Rh$_{3}$Sn (Pm$\bar{3}$m, no. 221), (1 1 1) surface plane, film thickness 6.8 Å by rev-vdW-DF2 → work function 4.9 eV
NbWMoSe6 (Cm), sheet, 2 layers by rev-vdW-DF2 → work function 5.6 eV
Hf$_{4}$CuZn$_{3}$ (P4/mmm, no. 123), (1 1 0) surface plane, film thickness 6.8 Å by r2SCAN → work function 4.3 eV
Pt8Al (I4/mmm), (100) surface, 4.1 Å film by LDA → work function 5.3 eV
Y$_{2}$Ni$_{2}$Sn, thin film exposing the (010) face, ~11 Å thick, outermost Ni replaced by Pt by AM05 → work function 3.6 eV
TaNbSi (Fmmm, no. 69), (1 1 0) surface plane, film thickness 8.8 Å by HSE06 → work function 3.9 eV
Be2Hf (P6/mmm), (11-20) surface, 11.3 Å film by PBEsol → work function 4.3 eV
MgZrNi$_{2}$Bi$_{2}$ (I$\bar{4}$2d, no. 122), (1 1 0) surface plane, film thickness 6.6 Å by r2SCAN → work function 4.0 eV
La$_{3}$PAs$_{2}$ (Immm, no. 71), (0 0 1) surface plane, film thickness 6.4 Å by HSE06 (remark: doubtful: this k-mesh is coarse for a metal) → work function 3.5 eV
CoPTe (P2$_{1}$/c, no. 14), (0 1 0) surface plane, film thickness 11.5 Å by r2SCAN → work function 4.8 eV
HfAuIn (I4/mmm, no. 139), (1 1 0) surface plane, film thickness 4.8 Å by r2SCAN → work function 4.2 eV
CrPdAs (Pnma, no. 62), (0 0 1) surface plane, film thickness 7.5 Å by r2SCAN → work function 4.5 eV
IrB (Pnma, no. 62), (1 0 0) surface plane, film thickness 11.5 Å by PBEsol → work function 4.7 eV
Ti2Ni2CuAl5 (P4/mbm), (100) surface, 17.4 Å film by MVS → work function 4.5 eV
AuF$_{2}$ (Cmce, no. 64), two-dimensional (2D) nanosheet, 2-layer by rVV10 → work function 6.6 eV
Zr4RhGa (I422), (100) surface, 9.9 Å film by HSE12 → work function 3.3 eV